Computed values

With HSE06, we obtain for tetragonal Cd4SeSTe2 (space group I-4) a computed electronic band gap of 1.50 eV.